Calculated properties

[B3LYP-D4/C-PCM with 12 explicit outer waters] aqueous [Ti(C2H7O7P2)(OH)(H2O)3]²⁺ ion, octahedral, singlet, ligand bound by 2 phosphoryl O, protonated at alcohol O and phosphoryl O ×3; ligand, in any protonation state: 1-hydroxyethane-1,1-diphosphonate: mean bond length from Ti to the ligand's phosphoryl O = 1.969 Å, mean bond length from Ti to hydroxide = 1.737 Å, mean bond length from Ti to water = 2.075 Å, number of hydrogen bonds donated to the outer waters = 10, number of hydrogen bonds accepted from the outer waters = 3